Computed values

PW91 run on Sc3Ga2N5 [C2/m], (100) surface, 4.5 Å film (remark: doubtful: it includes the strain energy of another functional's geometry) finished: surface formation energy = 2.91 J/m²
PET-OMat-S+D3(BJ) (machine-learned potential) run on greenockite (CdS), (11-20)-oriented surface, film 8.4 angstroms in thickness finished: surface formation energy = 0.51 J/m²
DFT-PBEsol run on Co₃Fe (111) surface [Pm-3m], film 6.0 angstroms in thickness finished: surface formation energy = 2.54 J/m²
PBEsol+D3 run on rhombohedral LaGaO3 [R-3c], (11-20) surface, 5.5 Å film (remark: doubtful: it includes the strain energy of another functional's geometry) finished: surface formation energy = 1.42 J/m²
PW91 run on Ba₂LaNbO₆ (010) surface [C2/m], film 12.3 angstroms in thickness (remark: doubtful: it includes the strain energy of another functional's geometry) finished: surface formation energy = 0.93 J/m²
MACE-MPA-0+D3(BJ) (machine-learned potential) run on ilmenite ZnSnO₃ (0001) surface, film 9.5 angstroms in thickness finished: surface formation energy = 0.82 J/m²
DFT (LDA) run on Pd2InAs [Pmn21], (100) surface, 5.3 Å film finished: surface formation energy = 1.28 J/m²
LAK run on Rh₂S₃ (0001) surface [R-3c], film 5.3 angstroms in thickness (remark: doubtful: it includes the strain energy of another functional's geometry) finished: surface formation energy = 0.88 J/m²
PET-OMAD-S (machine-learned potential) run on thortveitite (Sc2Si2O7) [C2/m], (110) surface, 10.1 Å film finished: surface formation energy = 0.94 J/m²
DFT-PBE run on NiHI [P63/mmc], (11-20) surface, 11.1 Å film finished: surface formation energy = 0.26 J/m²
DFT (r2SCAN) run on ThB₁₂ (001) surface [Fm-3m], film 11.3 angstroms in thickness finished: surface formation energy = 3.63 J/m²
MACE-MPA-0 (machine-learned potential) run on γ-TeO2 [P212121], (010) surface, 10.2 Å film finished: surface formation energy = 0.32 J/m²
DFT-PBE run on scheelite LaNbO₄ (001) surface, film 5.9 angstroms in thickness finished: surface formation energy = 0.59 J/m²
r²SCAN+rVV10 run on NbRu₂Al (110) surface [Fm-3m], film 4.3 angstroms in thickness (remark: doubtful: it includes the strain energy of another functional's geometry) finished: surface formation energy = 2.90 J/m²
SCAN run on rutile SnO2 [P42/mnm], (110) surface, 13.5 Å film (remark: doubtful: it includes the strain energy of another functional's geometry) finished: surface formation energy = 1.37 J/m²
DFT-PBEsol run on FeCo₂ (001) surface [Cmcm], film 8.1 angstroms in thickness finished: surface formation energy = 2.41 J/m²